Li2AgIn (F-43m) was studied in HSE06 hybrid DFT, where its calculated electronic band gap equals 0.0 eV.
Mg<sub>2</sub>Cd<sub>5</sub>STe<sub>6</sub> (R3m) ((0001) in-plane biaxial strain of -1.2%) was studied in GW (G₀W₀@r2SCAN), where its calculated electronic band gap equals 1.4 eV.
Within HSE06 hybrid DFT, OsSi<sub>4</sub>As<sub>4</sub> (P1) is found to have a calculated electronic band gap of 2.0 eV.
LiTaIrAl (F-43m) was studied in HSE06 hybrid DFT, where its calculated electronic band gap equals 1.1 eV.
Zn<sub>2</sub>AlBiO<sub>6</sub> (R3) (-3% equibiaxial strain in (11-20), other strain components zero) was studied in DFT-LDA, where its calculated electronic band gap equals 1.0 eV.
φ-AgIn2 (I4/mcm) (-1% biaxial strain in the (001) plane) was studied in DFT (PBEsol), where its calculated electronic band gap equals 0.0 eV. Measurements on unstrained AgIn2 (C16, I4/mcm) find a band gap of 0 eV (a metal, no gap).
Within HSE03, CsLaIn<sub>2</sub>I<sub>6</sub> (R3) is found to have a calculated electronic band gap of 2.8 eV.
AlPGeS (P3m1) was studied in HISS, where its calculated electronic band gap equals 1.8 eV.
tetragonal barium dioxide (I4/mmm) (uniaxial strain ε = -3% along [100]) was studied in DD-r2SCANH, where its calculated electronic band gap equals 5.1 eV.
Within DFT-LDA, LiCaTeI (R3m) is found to have a calculated electronic band gap of 3.1 eV.
SrMgIn<sub>2</sub>Zn<sub>2</sub> (P-3m1) (in the unit cell of SrMgAg<sub>2</sub>Zn<sub>2</sub>) was studied in DFT-LDA, where its calculated electronic band gap equals 0.0 eV.
Within PBE0, NaLiAu<sub>2</sub>F<sub>8</sub> (C2/m) is found to have a calculated electronic band gap of 5.0 eV.
Within HSE06 hybrid DFT, Hf<sub>4</sub>Al<sub>2</sub>CN (P-3m1) is found to have a calculated electronic band gap of 0.0 eV.
TaSe<sub>2</sub>F (Imma) was studied in DFT (PBEsol), where its calculated electronic band gap equals 0.0 eV.
Within HSE12s, Au<sub>2</sub>CdSnTe<sub>4</sub> (I-42m) is found to have a calculated electronic band gap of 0.0 eV.
Within AM05, KSbO<sub>2</sub> (C2/c) is found to have a calculated electronic band gap of 2.0 eV.
Within HISS+SOC, rubidium hexachlorozirconate (R-3) is found to have a calculated electronic band gap of 5.6 eV.
Within HSE06 hybrid DFT, ScPt<sub>3</sub>Al<sub>2</sub> (P4/mmm) is found to have a calculated electronic band gap of 0.0 eV.
Within HLE16, Sb<sub>3</sub>GaS<sub>3</sub>Se<sub>3</sub> (R3) is found to have a calculated electronic band gap of 1.1 eV.
Within DFT-LDA, MgAgCu<sub>2</sub> (P4/mmm) (in the unit cell of MgRhCu<sub>2</sub>) is found to have a calculated electronic band gap of 0.0 eV.
MgCdSSe (P4/mmm) was studied in r2SCAN meta-GGA, where its calculated electronic band gap equals 0.2 eV.
Within HSE06 hybrid DFT, Al<sub>3</sub>AsSb<sub>2</sub> (Imm2) (under an applied pressure of 1.5 GPa) is found to have a calculated electronic band gap of 1.6 eV.
SnZnTe<sub>2</sub> (P3m1) was studied in HSE06 hybrid DFT, where its calculated electronic band gap equals 0.5 eV.
Within r2SCAN meta-GGA, LaY<sub>2</sub>TiO (P4/mmm) is found to have a calculated electronic band gap of 0.0 eV.
Ti2Ni3Al (P4/mmm) (on the lattice of Ti2Ru3Al) was studied in PBEsol+SOC, where its calculated electronic band gap equals 0.0 eV.
Within HSE06 hybrid DFT, Ag<sub>4</sub>CaSb<sub>2</sub> (R-3m) is found to have a calculated electronic band gap of 0.0 eV.
InAl<sub>2</sub>NAs<sub>2</sub> (I-4m2) (+3% equibiaxial strain in (001), other strain components zero) was studied in MS2, where its calculated electronic band gap equals 0.0 eV.
CsYW<sub>2</sub>O<sub>8</sub> (P-3m1) was studied in PBE0, where its calculated electronic band gap equals 7.0 eV.
Within HSE06 hybrid DFT, Pb<sub>2</sub>CdSnSe<sub>4</sub> (R3m) is found to have a calculated electronic band gap of 0.6 eV.
Within DFT-LDA, MgZnTl<sub>2</sub>F<sub>6</sub> (Fm-3m) is found to have a calculated electronic band gap of 3.8 eV.
aluminium nitride (F-43m) (uniaxial strain ε = -1% along [111]) was studied in sX-LDA, where its calculated electronic band gap equals 4.3 eV. Experiment gives unstrained AlN (zinc blende, F-43m) a band gap of 5.34 eV (indirect).
Within HSE06 hybrid DFT, Zr2Au3Ag (P4mm) is found to have a calculated electronic band gap of 0.0 eV.